Calculated properties

crystal & space group & theory & result \\
\hline
NbPTe$_{3}$Se & No. 65 & r²SCAN+rVV10 & ρ 6.59 g/cm³; ΔE vs. competing phases 173 meV per atom; cohesive energy E$_{c}$ 3.70 eV atom⁻¹; DOS at the Fermi level 0.42 per eV per atom \\
ZnCuMnP$_{2}$ & No. 4 & r²SCAN+rVV10 & ρ 5.72 g/cm³; ΔE vs. competing phases 89 meV per atom; cohesive energy E$_{c}$ 3.54 eV atom⁻¹; DOS at the Fermi level 0.22 per eV per atom \\
Sc$_{8}$O$_{7}$ & No. 13 & DFT-r2SCAN & ρ 4.42 g/cm³; cohesive energy E$_{c}$ 6.40 eV atom⁻¹; DOS at the Fermi level 0.473 per eV per atom \\
ZrCr$_{2}$YO$_{6}$ & No. 4 & DFT-r2SCAN & ρ 5.98 g/cm³; ΔE vs. competing phases 130 meV per atom; cohesive energy E$_{c}$ 6.39 eV atom⁻¹ \\